{"compound": "MoW2S6", "system": "2D sheet, uniaxial ε = +1.2% along the shortest lattice translation", "method": "PBE", "IP [eV]": 5.79}
{"compound": "PbO", "system": "sheet, -0.5% biaxial strain in its plane", "method": "HSE06", "IP [eV]": 5.20}
{"compound": "WMoTe4", "system": "sheet", "method": "r2SCAN", "IP [eV]": 4.93}
{"compound": "lead selenide", "system": "2D sheet", "method": "rVV10", "IP [eV]": 4.64}
{"compound": "NbGaO2Se2", "system": "2D sheet", "method": "PBE", "remark": "doubtful", "IP [eV]": 5.58}
{"compound": "CdMgBr4", "system": "2D sheet", "method": "r2SCAN", "IP [eV]": 7.56}
{"compound": "GeSb2S2Te2", "system": "2D sheet, isotropic in-plane strain of +1.6%", "method": "r2SCAN", "remark": "doubtful", "IP [eV]": 6.48}
{"compound": "germanium monosulfide", "system": "2D sheet", "method": "PBEsol", "IP [eV]": 4.60}
{"compound": "PbTe", "system": "sheet", "method": "PBEsol", "IP [eV]": 4.97}
{"compound": "Bi4S3Te3", "system": "2D sheet, +2% in-plane uniaxial strain perpendicular to the shortest lattice vector", "method": "PBEsol", "remark": "doubtful", "IP [eV]": 5.36}
{"compound": "GaIn2Se2S", "system": "2D sheet, uniaxial ε = +1.5% along the shortest lattice translation", "method": "HSE06@PBE", "IP [eV]": 6.47}
{"compound": "indium(III) bromide", "system": "2D sheet", "method": "rSCAN", "IP [eV]": 7.73}
{"compound": "SbP", "system": "sheet", "method": "r2SCAN+D3(BJ)", "remark": "doubtful", "IP [eV]": 4.46}
{"compound": "SnHfS4", "system": "2D sheet", "method": "r2SCAN", "IP [eV]": 6.94}
{"compound": "gallium(II) sulfide", "system": "2D sheet, isotropic in-plane strain of +2.4%", "method": "HSEsol", "IP [eV]": 6.73}
{"compound": "aluminum antimonide", "system": "2D sheet", "method": "HSE06@PBE", "IP [eV]": 5.34}